Simulation summary

We ran BEEF-vdW on rescaled rev-vdW-DF2 geometries on substitutional Cu at a site 3.1 Å below the W(100) surface (remark: the same calculation in rev-vdW-DF2 missed its lab check on pure metals) and found that its Cu-for-W substitution energy vs. solid copper and tungsten is 1.58 eV and its segregation energy relative to the equivalent site 4.6 Å below the surface (negative if this site is favored) is -0.11 eV.

We ran rev-vdW-DF2 on the loss of one H atom from adsorbed C2H5 to the Al/Sc-terminated Al3Sc(111) surface, leaving CH3CH* and H* (remark: this method missed its lab check) and found that its forward activation barrier from the adsorbed reactant is 0.89 eV.

When a 5-atom W cluster on TiN(111) capped by 1 ML O occupying the N sites of the following layer (prior to any reaction with the substrate) is calculated with RPBE (remark: the same calculation in r2SCAN+rVV10 missed its lab check; an idealized termination), the energy of the heaped or upright form less the flat-lying form is -1.69 eV.

We ran r²SCAN+rVV10 on the 180° domain wall on the (10-10) plane in wurtzite GaN (IDB* zigzag inversion domain boundary, -3% biaxial strain perpendicular to the c axis) (remark: not checked against measurements; small changes of the gap are unreliable) and found that its calculated band gap Eg (of a single domain, on the supercell's k-mesh) is 2.44 eV, its calculated band gap Eg (with the walls, on the supercell's k-mesh) is 2.53 eV, its VBM shift relative to a single domain is -0.02 eV and its ΔE_CBM (vs. single domain) is 0.07 eV.

We ran r²SCAN+rVV10 on H2/MgO(100), clean surface (not dissociated, surface concentration 0.71E14 cm-2) and found that its shortest adsorbate-surface H(ads)···Mg(surf) contact (non-bonded) is 2.50 Å and its maximum adsorption-induced H–H bond length change is 0.005 Å.

We ran GGA-PBEsol on the open step along [11-2] on the (111) surface of CoSi2 (fluorite structure, unreconstructed, terrace ending in a whole Si-Co-Si layer, one layer high, from the vicinal (132) surface with terraces 7.5 Å wide, second lowest-energy edge termination in PBEsol at midway chemical potentials, whose least coordinated atom is Si with 5 neighbours, stoichiometric) (remark: such dipoles came out smaller than the few measured ones) and found that its electric dipole moment of one repeat length of step (positive for work function change ΔΦ < 0) is 0.310 D.

When the gas-phase dissociative electron attachment e⁻ + Si(NH2)(OMe) → Si(NH2)⁻ + OCH3 is calculated with ωB97M-V//ωB97X-D3(BJ) (remark: not checked against measurements; a ground state's spin is unsure), the thermochemical threshold at 0 K is 4.70 eV.

When the reaction W(CO)6 → W(CO)5* + CO at a full inhibitor layer of aniline (bound by aniline + OH* → C6H6N* + H2O; 4.5 per nm²) on non-crystalline Al2O3 with 7.2 surface OH groups per square nanometer (supercell area of 1.11 nm²) is calculated with optB88-vdW//r²SCAN+rVV10 (remark: not checked against measurements; from a constrained structure, not a true saddle; one patch of a glass that a learned potential made; the slab has a lower form), the apparent barrier (transition state vs. separated reactants) is 6.82 eV, the activation barrier relative to the adsorbed state is 7.30 eV and the shift of the transition-state energy by the inhibitor, inhibited less uninhibited surface, each at its best site is 6.43 eV.